Computed values

## Sr3As4 [Fdd2], Si on As's site, site 16b at 0.09 0.5 0.0
hybrid DFT (HSE06) results
(0/+1) donor level above the valence band: 0.31 eV
(0/+1) donor level below the conduction band: 0.83 eV
(−1/0) acceptor level above the valence band: 0.65 eV
(−1/0) acceptor level below the conduction band: 0.49 eV